Simulation summary

Within r²SCAN+U, FeSnF4 (P2_1/c) is found to have an effective mass of electrons at an angle of 4° to the normal of the (100) plane of 0.53 m_0, an electron mass 4° off the c-axis of 0.70 m_0 and an effective electron mass in the b direction of 0.71 m_0. Within DFT (r2SCAN), Ca5Pt2Bi (I4/mcm) is found to have an ε″ (interband, 3 eV) of 9.0 and an ε″ (interband, 5 eV) of 5.8. Within r²SCAN + SOC, Cu2TiS3 (C2/m) is found to have a hole-band spin splitting of 0.00 meV, a valence-band spin-splitting strength α_v of 0.00 eV Å, a conduction band spin-splitting energy of 0.00 meV and a spin-splitting strength α in the conduction band of 0.00 eV Å. Within DFT (r2SCAN), NaGdS2 (R-3m) is found to have a rigidity modulus of 31.7 GPa, a tensile modulus of 77.7 GPa, a negative ratio of transverse to axial strain of 0.23, a D_calc of 4.38 g/cc, a B of 46.1 GPa and an A^U of 0.39. Within r²SCAN shifted to the HSE06 gap, K4U3O8(AsO4)2 (P2_1/c) is found to have a long-wavelength refractive index of 1.79, an optical permittivity ε_opt of 3.21, a refractive index n (λ = 589 nm) of 1.83, a birefringence in the long-wavelength limit of 0.054, a birefringence (λ = 589 nm) of 0.038 and an Abbe's number of 26. Within r²SCAN shifted to the HSE06 gap, BaSrW2O8 (I-4m2) is found to have a long-wavelength refractive index of 1.79, an optical permittivity ε_opt of 3.22, a refractive index n (λ = 589 nm) of 1.82, a birefringence in the long-wavelength limit of 0.079, a birefringence (λ = 589 nm) of 0.084 and an Abbe's number of 42. Fe6CoGe (P4/mmm) was studied in DFT (r2SCAN), where its L* equals 79, its CIELAB red-green coordinate a* equals 0.00, its CIE b* equals 3 and its CIE 1976 a,b chroma equals 3. Sc3Co2Si7 (Cmmm) was studied in DFT (r2SCAN), where its Sc-3d N(E_F) per eV per Sc atom equals 0.64, its Co-3d N(E_F) per eV per Co atom equals 0.68 and its Si-3p N(E_F) per eV per Si atom equals 0.25.